Simulation summary

compound & symmetry & case & method & remark & result \\
\hline
reaction Rh(EtCp)(CO)2(g) + 0.4565 (CH3)3CNH2(g) → Rh(s) + 1.196 cyclo[C(CHCH3)CHCHCHCH](g) + 2 HCHO(g) + 0.4565 HCN(g) & - & - & r2SCAN+rVV10//rev-vdW-DF2 & this method missed its lab check, putting depositions too far uphill & electronic reaction energy 4.00 eV; reaction free energy with each gas at 1 bar (200 °C) 2.11 eV; reaction free energy with each gas at 1 bar (300 °C) 1.77 eV; reaction free energy with each gas at 1 bar (400 °C) 1.43 eV \\
wurtzite GaN & P63mc & Al on Ga's site next to Be on Ga's site, charge 0, spin 1/2, about Cs symmetry, nucleus: Al with 4 N at 1.88 to 1.90 Å, part of the defect, 1.89 Å from the atom with the most spin & hybrid DFT (HSE06) & - & quadrupole coupling eQVzz/h of ²⁷Al 4.50 MHz; field-gradient asymmetry η 0.14; net spin on the atom (in its Voronoi cell) -0.001 electrons; net s spin on the atom (in its PAW sphere) -0.003 electrons; net p spin on the atom (in its PAW sphere) -0.005 electrons; net d spin on the atom (in its PAW sphere) 0.004 electrons \\